Task: estimate the HSE06 ΔSCF result for an O atom (bonded to 2 Si at 1.61 to 1.63 Å with an angle of 126°; 3.3 Å from the defect's centre; 5.4 Å into the amorphous Si4O5N2 from the interface) at a Si dangling bond (backed by two N and one O) with added F (charge 0; 2.4 Å into the amorphous Si4O5N2 from the interface) in a stack of Si4O5N2/Si(001) (remark: atoms' shifts narrowly missed their lab check; one small model of the interface).
Answer: O 1s binding energy shift with respect to the same atom without the defect -0.11 eV

Task: estimate the HSE06 ΔSCF on r2SCAN geometries result for C on Al's site next to a vacancy of Al in α-Al2O3 [R-3c] (charge -2, atom: O with 3 Al at 1.76 to 1.85 Å, 2.0 Å from the defect) (remark: such values missed their lab check).
Answer: O 1s binding energy shift with respect to the pristine bulk -1.91 eV

Task: estimate the PBEsol ΔSCF on r2SCAN geometries result for an O atom (bonded to 1 Si at 1.63 Å and 1 Ti at 1.89 Å with an angle of 103°; 3.0 Å from the defect's centre; 2.1 Å into the amorphous SiO2 from the electrode's outer plane) at C on O's site (2.7 Å into the amorphous SiO2 from the electrode's outer plane) in a stack of metal-insulator-metal stack (amorphous SiO2, TiN(001) electrodes, O excess of 1.7 atoms/nm²) (remark: atoms' shifts narrowly missed their lab check; one small model of the interface; atoms move off their sites; the shift's zero is unsure by a few tenths of an eV).
Answer: O 1s BE shift (reference: mean peak position in defect-free amorphous SiO2, 3–5.5 Å from the metal) -2.21 eV, initial-state part of the O 1s XPS chemical shift, measured from the mean line position 3–5.5 Å away from the metal in amorphous SiO2 with the defect absent -0.60 eV and screening part of the O 1s XPS chemical shift, measured from the mean line position 3–5.5 Å away from the metal in amorphous SiO2 with the defect absent -1.61 eV

Q: What does LAK ΔSCF on r2SCAN geometries give for the O atom (of those within 4 Å) whose 1s level changes most at an O vacancy (charge 0) in gallium zinc oxide (amorphous, 1 Ga per 1 Zn) (remark: not checked against measurements; a learned potential made the glass)?
A: The mean O 1s core-level binding-energy shift over 8 sites (relative to the O mean in the defect-free film) is -0.12 eV, the O 1s binding energy minus its mean over O atoms in the defect-free film, lowest of 8 sites is -1.14 eV, the ΔBE(O 1s) relative to the O mean in the defect-free film (max of 8 sites) is 0.72 eV and the 1σ spread of the O 1s core-level binding-energy shift over 8 sites is 0.63 eV.

Task: estimate the r2SCAN ΔSCF on HSE06 geometries result for an O atom (bonded to 3 Al at 1.80 to 1.87 Å; 2.7 Å from the defect's centre; 4.6 Å into the amorphous Al2O3 from the interface) at an O vacancy (charge +2; 4.4 Å into the amorphous Al2O3 from the interface) in a stack of a-Al2O3-coated a-SiO2 (remark: atoms' shifts narrowly missed their lab check; one small model of the interface; includes a wider rearrangement of the stack).
Answer: O 1s XPS peak shift toward higher binding energy from the average position inside the amorphous Al2O3 before the defect is introduced 1.79 eV

Task: estimate the HSE06 ΔSCF on r2SCAN+rVV10 geometries result for an O atom (in C2H5Cl2HfO2; bonded to C and Hf; accepting an H bond from O) of the adsorbed product of the step O-HfCl3* + glycol → O-HfCl2(OCH2CH2OH)* + HCl (earlier: HfCl4 binds at O-H and loses Cl as HCl) on α-cristobalite SiO2(101) surface with 4.9 single silanol groups per nm² (surface coverage 0.61 nm⁻²) (remark: not checked against measurements; the product may have lower forms).
Answer: core-level O 1s binding-energy shift (relative to O bonded to H and C in gaseous glycol, the mean over its unlike such atoms) -1.45 eV

Q: What does PBEsol ΔSCF on HSE06 geometries give for an O atom (bonded to 3 Al at 1.84 to 2.14 Å and 1 In at 2.32 Å; 1.1 Å into the amorphous Al2O3 from the interface) in a stack of Al2O3 (amorphous) on In2O3(001) (bixbyite) (remark: atoms' shifts narrowly missed their lab check; one small model of the interface; includes this model's interface dipole)?
A: The core-level O 1s binding-energy shift (relative to the mean line inside the bixbyite In2O3) is 0.50 eV, the initial-state part of the O 1s shift (relative to the mean line inside the bixbyite In2O3) is -0.35 eV and the final-state (screening) part of the O 1s shift (relative to the mean line inside the bixbyite In2O3) is 0.85 eV.

Task: estimate the PBEsol ΔSCF on r2SCAN+rVV10 geometries result for an O atom (bonded to H and C; accepting an H bond from O, donating an H bond to O) of intact adsorbed hexafluoroacetylacetone (enol) on TiN(111), with a full layer of O in the places of the next N, and H on one O in three (coverage 1.08 per nm²) (remark: not checked against measurements; an idealized termination; a bond of the surface opens).
Answer: core-level O 1s binding-energy shift (relative to O bonded to H and C in gaseous Hhfac, after adding the adsorbate-free surface's work function) -3.34 eV

Q: What does r2SCAN ΔSCF give for an O atom (neighbours Ga at 1.82 Å (which has 4 O), Zn at 1.98 Å (5 O), In at 2.14 Å (4 O); 2.4 Å from the defect) at an O vacancy (charge 0; the missing O was bonded to 1 In and 2 Ga; nearest metals Ga at 1.6 Å, In at 1.7 Å, Ga at 2.5 Å, Zn at 3.0 Å and Ga at 3.5 Å) in amorphous InGaZnO4 of low density (5.53 g/cm³) (remark: not checked against measurements; a learned potential made the glass)?
A: The O 1s BE shift vs. mean O BE of the defect-free film is -0.06 eV.

Task: estimate the r2SCAN ΔSCF on HSE06 geometries result for an O atom (bonded to 2 Si at 1.61 to 1.65 Å with an angle of 148°; 2.2 Å from the defect's centre; 1.1 Å into the amorphous SiO2 from the Si0.75Ge0.25/SiO2 interface at the channel's upper face) at an O vacancy (charge 0; at the Si0.75Ge0.25/SiO2 interface at the channel's upper face) in a stack of HfO2/SiO2 on Si0.75Ge0.25(001) strained to Si (remark: atoms' shifts narrowly missed their lab check; one small model of the interface; the alloy is an ordered stand-in).
Answer: O 1s XPS peak shift on the binding-energy scale, measured from the mean position inside the defect-free amorphous SiO2 covering the top of the channel -0.62 eV

Task: estimate the PBEsol ΔSCF on r2SCAN geometries result for Sn_Hf in hafnon (hafnium silicate) (charge -2, atom: O with 1 Si at 1.60 Å, 1 Hf at 2.10 Å and 1 Sn at 2.31 Å, 2.3 Å from the defect) (remark: such values missed their lab check).
Answer: O 1s binding energy shift with respect to the pristine bulk -1.29 eV

Q: What does HSE06 ΔSCF on r2SCAN geometries give for an O atom (neighbours Ga at 1.89 Å (which has 4 O), In at 2.12 Å (6 O), In at 2.31 Å (5 O)) in amorphous In-Ga-Zn oxide (In:Ga:Zn = 2:2:1) (defect-free, quenched sample 1) (remark: not checked against measurements; a learned potential made the glass)?
A: The O 1s BE shift vs. mean O BE of the defect-free film is 0.33 eV.

Task: estimate the PBEsol ΔSCF on HSE06 geometries result for an O atom (bonded to 3 Si at 1.72 to 1.81 Å; 4.6 Å from the defect's centre; 3.0 Å into the amorphous SiO2 from the interface at the Ga face (0001) of GaN) at an O vacancy (charge +2; 1.2 Å into the amorphous SiO2 from the interface at the Ga face (0001) of GaN) in a stack of slab of GaN with SiO2-covered polar faces (remark: atoms' shifts narrowly missed their lab check; one small model of the interface; atoms move off their sites).
Answer: O 1s XPS peak shift toward higher binding energy from the average position inside the amorphous SiO2 before the defect is introduced 2.40 eV, initial-state contribution to the O 1s core-level shift relative to the mean line position inside defect-free amorphous SiO2 2.93 eV and O 1s CLS, screening part (ref. mean line inside defect-free a-SiO2) -0.53 eV

Task: estimate the r2SCAN ΔSCF result for an O atom (neighbours Zn at 1.86 Å (which has 4 O), In at 2.09 Å (5 O), In at 2.11 Å (6 O); 3.68 Å from the defect) at interstitial H (charge -1; as H on metal; nearest metals In at 1.8 Å, Ga at 2.4 Å, In at 2.6 Å, In at 3.2 Å and Zn at 3.4 Å) in non-crystalline In–Ga–Zn oxide with [In]:[Ga]:[Zn] = 2:1:1 (remark: not checked against measurements; a learned potential made the glass; usually not the lowest form at this charge; includes a lasting rearrangement of the glass; without the cell's charged background, about 0.2 eV higher per unit of positive charge).
Answer: O 1s BE shift vs. mean O BE of the defect-free film -0.53 eV

Task: estimate the HSE06 ΔSCF result for an O atom (bonded to 2 Si at 1.62 to 1.63 Å with an angle of 139°; 3.2 Å from the defect's centre; 3.5 Å into the amorphous SiO2 from the interface) at interstitial C (charge -1; spin moment 1 μB; 4.5 Å into the amorphous SiO2 from the interface) in a stack of SiO2 film on (11-20)-oriented 4H-SiC (remark: atoms' shifts narrowly missed their lab check; one small model of the interface; the mean of any spin-split line).
Answer: O 1s XPS peak shift toward higher binding energy from the average position inside the amorphous SiO2 before the defect is introduced -0.23 eV

Q: What does PBEsol ΔSCF on r2SCAN geometries give for an O atom (bonded to 3 Zr at 2.06 to 2.11 Å; 4.2 Å into the amorphous ZrO2 from the electrode's outer plane) in a stack of TiN(001)–amorphous ZrO2–TiN(001) junction (remark: atoms' shifts narrowly missed their lab check; one small model of the interface; the stack has a lower, rebuilt form; the shift's zero is unsure by a few tenths of an eV)?
A: The ΔE_B(O 1s) relative to the a-ZrO2 average taken 3–5.5 Å from the metal electrode is 0.27 eV, the initial-state O 1s binding-energy shift, referenced to the average in the a-ZrO2 at 3–5.5 Å from the metal is 0.18 eV and the O 1s binding-energy shift due to final-state effects (reference: average line in amorphous ZrO2, 3 to 5.5 Å from the metal) is 0.09 eV.